Formula & Space group & Method & Result \\
\hline
Li2Pt & P6/mmm & DFT-r2SCAN & ħω_p 5.96 eV; rms band velocity at the Fermi level 9.10 ×10⁵ m/s; λ × ρ0 13.3 ×10⁻¹⁶ Ω m²; lowest Drude plasma frequency 3.95 eV; plasma frequency along the direction where it is highest 8.68 eV; resistivity–mean free path product along the best axis 6.68 ×10⁻¹⁶ Ω m² \\
monoclinic Zr₂TiPd₄As₄ & Pm, monoclinic & DFT-r2SCAN & ħω_p 1.08 eV; rms band velocity at the Fermi level 2.34 ×10⁵ m/s; λ × ρ0 109 ×10⁻¹⁶ Ω m²; lowest Drude plasma frequency 0.86 eV; plasma frequency along the direction where it is highest 1.28 eV; resistivity–mean free path product along the best axis 83.3 ×10⁻¹⁶ Ω m² \\
ZrPtIn5 & P4/mmm & DFT-r2SCAN & ħω_p 4.89 eV; rms band velocity at the Fermi level 6.97 ×10⁵ m/s; λ × ρ0 15.4 ×10⁻¹⁶ Ω m²; lowest Drude plasma frequency 3.63 eV; plasma frequency along the direction where it is highest 5.41 eV; resistivity–mean free path product along the best axis 12.8 ×10⁻¹⁶ Ω m² \\
Hf2AuGa2 & P4/mbm & DFT-r2SCAN & ħω_p 2.72 eV; rms band velocity at the Fermi level 4.61 ×10⁵ m/s; λ × ρ0 31.3 ×10⁻¹⁶ Ω m²; lowest Drude plasma frequency 1.94 eV; plasma frequency along the direction where it is highest 3.83 eV; resistivity–mean free path product along the best axis 15.8 ×10⁻¹⁶ Ω m² \\
B2 ScCu & Pm-3m & DFT-r2SCAN & ħω_p 5.60 eV; rms band velocity at the Fermi level 5.73 ×10⁵ m/s; λ × ρ0 9.27 ×10⁻¹⁶ Ω m² \\
Sr2Mg4GaSn3 & P-4m2 & DFT-r2SCAN & ħω_p 3.87 eV; rms band velocity at the Fermi level 7.19 ×10⁵ m/s; λ × ρ0 26.7 ×10⁻¹⁶ Ω m²; lowest Drude plasma frequency 1.00 eV; plasma frequency along the direction where it is highest 4.68 eV; resistivity–mean free path product along the best axis 18.5 ×10⁻¹⁶ Ω m² \\
orthorhombic Sr₃Mg₉Zn₂ & Immm, orthorhombic & DFT-r2SCAN & ħω_p 4.03 eV; rms band velocity at the Fermi level 5.73 ×10⁵ m/s; λ × ρ0 18.6 ×10⁻¹⁶ Ω m²; lowest Drude plasma frequency 3.58 eV; plasma frequency along the direction where it is highest 4.44 eV; resistivity–mean free path product along the best axis 15.9 ×10⁻¹⁶ Ω m² \\
monoclinic Y₆Ge₂BiTe₃ & C2/m, monoclinic & r²SCAN+rVV10 & ħω_p 2.85 eV; rms band velocity at the Fermi level 6.54 ×10⁵ m/s; λ × ρ0 40.4 ×10⁻¹⁶ Ω m²; lowest Drude plasma frequency 2.55 eV; plasma frequency along the direction where it is highest 3.12 eV; resistivity–mean free path product along the best axis 34.6 ×10⁻¹⁶ Ω m² \\
Au2In & Cmc21 & DFT-r2SCAN & ħω_p 6.76 eV; rms band velocity at the Fermi level 11.5 ×10⁵ m/s; λ × ρ0 13.5 ×10⁻¹⁶ Ω m²; lowest Drude plasma frequency 5.77 eV; plasma frequency along the direction where it is highest 7.41 eV; resistivity–mean free path product along the best axis 12.0 ×10⁻¹⁶ Ω m² \\
hexagonal Hf₆PtSb₂ & P6̄2m, hexagonal & DFT-r2SCAN & ħω_p 3.46 eV; rms band velocity at the Fermi level 4.47 ×10⁵ m/s; λ × ρ0 18.7 ×10⁻¹⁶ Ω m²; lowest Drude plasma frequency 1.53 eV; plasma frequency along the direction where it is highest 5.58 eV; resistivity–mean free path product along the best axis 7.20 ×10⁻¹⁶ Ω m² \\
tetragonal YMg₂CBi & P4/mmm, tetragonal & DFT-r2SCAN & ħω_p 2.11 eV; rms band velocity at the Fermi level 6.26 ×10⁵ m/s; λ × ρ0 71.9 ×10⁻¹⁶ Ω m²; lowest Drude plasma frequency 1.62 eV; plasma frequency along the direction where it is highest 2.32 eV; resistivity–mean free path product along the best axis 61.6 ×10⁻¹⁶ Ω m² \\
orthorhombic ZnPt₂AuO₆ & Cmmm, orthorhombic & DFT-r2SCAN & ħω_p 2.42 eV; rms band velocity at the Fermi level 3.20 ×10⁵ m/s; λ × ρ0 28.5 ×10⁻¹⁶ Ω m²; lowest Drude plasma frequency 1.27 eV; plasma frequency along the direction where it is highest 3.20 eV; resistivity–mean free path product along the best axis 17.9 ×10⁻¹⁶ Ω m² \\
cubic V₇Ge & Pm3̄, cubic & DFT-r2SCAN & ħω_p 2.71 eV; rms band velocity at the Fermi level 1.99 ×10⁵ m/s; λ × ρ0 14.1 ×10⁻¹⁶ Ω m² \\
tetragonal La₂Pt₄Sn₃Sb & P4̄m2, tetragonal & DFT-r2SCAN & ħω_p 4.27 eV; rms band velocity at the Fermi level 5.63 ×10⁵ m/s; λ × ρ0 16.0 ×10⁻¹⁶ Ω m²; lowest Drude plasma frequency 3.02 eV; plasma frequency along the direction where it is highest 4.77 eV; resistivity–mean free path product along the best axis 13.2 ×10⁻¹⁶ Ω m² \\
monoclinic CuMnS₄ & P2₁/c, monoclinic & DFT-r2SCAN & ħω_p 3.03 eV; rms band velocity at the Fermi level 4.52 ×10⁵ m/s; λ × ρ0 24.6 ×10⁻¹⁶ Ω m²; lowest Drude plasma frequency 2.93 eV; plasma frequency along the direction where it is highest 3.09 eV; resistivity–mean free path product along the best axis 23.6 ×10⁻¹⁶ Ω m² \\
tetragonal BaPd₃As & P4/nmm, tetragonal & DFT-r2SCAN & ħω_p 2.92 eV; rms band velocity at the Fermi level 3.62 ×10⁵ m/s; λ × ρ0 22.4 ×10⁻¹⁶ Ω m²; lowest Drude plasma frequency 2.88 eV; plasma frequency along the direction where it is highest 2.99 eV; resistivity–mean free path product along the best axis 19.7 ×10⁻¹⁶ Ω m² \\
cubic FeNiAl₂ & Fm3̄m, cubic & DFT-r2SCAN & ħω_p 2.86 eV; rms band velocity at the Fermi level 3.52 ×10⁵ m/s; λ × ρ0 21.9 ×10⁻¹⁶ Ω m² \\
monoclinic HfZn₂Al₅ & C2/m, monoclinic & DFT-r2SCAN & ħω_p 4.97 eV; rms band velocity at the Fermi level 7.08 ×10⁵ m/s; λ × ρ0 15.3 ×10⁻¹⁶ Ω m²; lowest Drude plasma frequency 4.62 eV; plasma frequency along the direction where it is highest 5.23 eV; resistivity–mean free path product along the best axis 14.4 ×10⁻¹⁶ Ω m² \\
Y4NiS3 & P2/c & DFT-r2SCAN & ħω_p 1.91 eV; rms band velocity at the Fermi level 2.82 ×10⁵ m/s; λ × ρ0 40.0 ×10⁻¹⁶ Ω m²; lowest Drude plasma frequency 1.64 eV; plasma frequency along the direction where it is highest 2.13 eV; resistivity–mean free path product along the best axis 32.3 ×10⁻¹⁶ Ω m² \\
PdTl2 & I4/mcm & DFT-r2SCAN & ħω_p 5.09 eV; rms band velocity at the Fermi level 7.24 ×10⁵ m/s; λ × ρ0 15.4 ×10⁻¹⁶ Ω m²; lowest Drude plasma frequency 4.34 eV; plasma frequency along the direction where it is highest 5.43 eV; resistivity–mean free path product along the best axis 14.1 ×10⁻¹⁶ Ω m² \\
tetragonal Ti₅NiSb₂ & I4/mcm, tetragonal & DFT-r2SCAN & ħω_p 2.07 eV; rms band velocity at the Fermi level 1.73 ×10⁵ m/s; λ × ρ0 22.5 ×10⁻¹⁶ Ω m²; lowest Drude plasma frequency 1.64 eV; plasma frequency along the direction where it is highest 2.74 eV; resistivity–mean free path product along the best axis 14.1 ×10⁻¹⁶ Ω m² \\
monoclinic Sr₂GaSi & P2₁/m, monoclinic & DFT-r2SCAN & ħω_p 2.13 eV; rms band velocity at the Fermi level 3.16 ×10⁵ m/s; λ × ρ0 36.9 ×10⁻¹⁶ Ω m²; lowest Drude plasma frequency 1.25 eV; plasma frequency along the direction where it is highest 2.55 eV; resistivity–mean free path product along the best axis 26.4 ×10⁻¹⁶ Ω m² \\
orthorhombic Ba₂PtAuIn₄ & Amm2, orthorhombic & DFT-r2SCAN & ħω_p 3.84 eV; rms band velocity at the Fermi level 5.55 ×10⁵ m/s; λ × ρ0 19.7 ×10⁻¹⁶ Ω m²; lowest Drude plasma frequency 3.20 eV; plasma frequency along the direction where it is highest 4.19 eV; resistivity–mean free path product along the best axis 17.4 ×10⁻¹⁶ Ω m² \\
La2YSi2 & P4/mbm & DFT-r2SCAN & ħω_p 1.96 eV; rms band velocity at the Fermi level 2.55 ×10⁵ m/s; λ × ρ0 35.5 ×10⁻¹⁶ Ω m²; lowest Drude plasma frequency 1.89 eV; plasma frequency along the direction where it is highest 2.00 eV; resistivity–mean free path product along the best axis 33.8 ×10⁻¹⁶ Ω m² \\